DFT results

B2 MgLu [Pm-3m] / DFT (r2SCAN) / electronic DOS in a window of about ±0.2 eV centered on the Fermi energy 0.959 states/eV per atom / average band velocity magnitude at E_F 4.398 10⁵ m/s
HfTa3C4 [C2/m], +2% biaxial strain in the (100) plane / DFT (PBEsol) / electronic DOS in a window of about ±0.2 eV centered on the Fermi energy 0.305 states/eV per atom / energy relative to the unstrained structure 16.99 meV/atom / average in-plane normal stress (+ tensile, − compressive) 11.83 GPa
NiSe [No. 131], -1.5% [001] uniaxial strain / DFT (r2SCAN) (remark: doubtful: the average over energy may be far from the value at the Fermi level itself, and can even change the other way) / electronic DOS in a window of about ±0.2 eV centered on the Fermi energy 0.346 states/eV per atom
PtIrRuW [No. 25] / revPBE / electronic DOS in a window of about ±0.2 eV centered on the Fermi energy 0.861 states/eV per atom / average band velocity magnitude at E_F 3.346 10⁵ m/s
BiZr3 [No. 194] / DFT (LDA) / electronic DOS in a window of about ±0.2 eV centered on the Fermi energy 1.238 states/eV per atom
NbFePb2O6 [No. 123], (100) in-plane biaxial strain of +1% / DFT (PBE) / electronic DOS in a window of about ±0.2 eV centered on the Fermi energy 0.259 states/eV per atom / spin polarization near E_F -51.66 % / largest single-site spin moment (m_max) 3.523 μ_B / energy relative to the unstrained structure 1.784 meV/atom / average in-plane normal stress (+ tensile, − compressive) 2.445 GPa [experimental value: unstrained PbFe0.5Nb0.5O3 (alloy, rhombohedral perovskite, R3): ordered moment = 0.8 μB (polycrystal, for Fe, 77 K, neutron diffraction)]
Al2NiCo [No. 123], (100) in-plane biaxial strain of -1.2% / LAK / electronic DOS in a window of about ±0.2 eV centered on the Fermi energy 0.573 states/eV per atom / average band velocity magnitude at E_F 3.596 10⁵ m/s
Ag4CaPSb [No. 160], in the SrAg4PSb lattice / DFT (PBE) / electronic DOS in a window of about ±0.2 eV centered on the Fermi energy 0.156 states/eV per atom
PtHfSe2Te2 [No. 10] / rVV10 / electronic DOS in a window of about ±0.2 eV centered on the Fermi energy 0.257 states/eV per atom
MnHgSTe [No. 123], at p = 1.5 GPa / DFT (PBE) / electronic DOS in a window of about ±0.2 eV centered on the Fermi energy 0.304 states/eV per atom / spin polarization near E_F 37.63 % / largest single-site spin moment (m_max) 4.377 μ_B
TiScLa2O6 [No. 123], in the La2ScAlO6 lattice / DFT (PBEsol) / electronic DOS in a window of about ±0.2 eV centered on the Fermi energy 0.361 states/eV per atom
Ge2Ga2Te5 [P-3m1] / BLYP (remark: doubtful: the k-mesh, or the interpolation on it, may be too coarse) / electronic DOS in a window of about ±0.2 eV centered on the Fermi energy 0.362 states/eV per atom
SnHgCe [No. 186] / PBE+D3 / electronic DOS in a window of about ±0.2 eV centered on the Fermi energy 2.681 states/eV per atom / spin polarization near E_F 69.33 % / largest single-site spin moment (m_max) 0.794 μ_B
Mo3WNbTa3 [No. 35], (001)-plane biaxial strain: +1%, cell clamped out of plane / AM05 / electronic DOS in a window of about ±0.2 eV centered on the Fermi energy 0.685 states/eV per atom / energy relative to the unstrained structure 5.214 meV/atom / average in-plane normal stress (+ tensile, − compressive) 5.181 GPa
mitrofanovite Pt3Te4, (0001)-plane biaxial strain: +1.6%, cell clamped out of plane / DFT (LDA) / electronic DOS in a window of about ±0.2 eV centered on the Fermi energy 0.343 states/eV per atom / energy relative to the unstrained structure 8.169 meV/atom / average in-plane normal stress (+ tensile, − compressive) 3.492 GPa
MgCu2-type Pd2Ba, (001) in-plane biaxial strain of +0.8% / RPBE (remark: doubtful) / electronic DOS in a window of about ±0.2 eV centered on the Fermi energy 0.253 states/eV per atom
BiAu5 [No. 155] / PBE+D3(BJ) / electronic DOS in a window of about ±0.2 eV centered on the Fermi energy 0.251 states/eV per atom
CrReO6 [P4mm] / LDA+U / electronic DOS in a window of about ±0.2 eV centered on the Fermi energy 0.295 states/eV per atom
ZrHfCN [No. 160] / DFT (PBE) / electronic DOS in a window of about ±0.2 eV centered on the Fermi energy 0.240 states/eV per atom / average band velocity magnitude at E_F 8.534 10⁵ m/s
RuCo3Ni [R3m] / r²SCAN+rVV10 / electronic DOS in a window of about ±0.2 eV centered on the Fermi energy 0.996 states/eV per atom / spin polarization near E_F -30.44 % / largest single-site spin moment (m_max) 1.944 μ_B
Zn2Hf [No. 227], in the HfW2 lattice / DFT (PBE) / electronic DOS in a window of about ±0.2 eV centered on the Fermi energy 1.190 states/eV per atom
ordered Hf0.4Zr0.6C [No. 166], (10-10)-plane biaxial strain: +1%, cell clamped out of plane / RPBE / electronic DOS in a window of about ±0.2 eV centered on the Fermi energy 0.148 states/eV per atom
Mo3HfN4 [No. 10] / LAK / electronic DOS in a window of about ±0.2 eV centered on the Fermi energy 0.441 states/eV per atom
TlAsGe2N4 [No. 82] / DFT (PBE) / electronic DOS in a window of about ±0.2 eV centered on the Fermi energy 0.685 states/eV per atom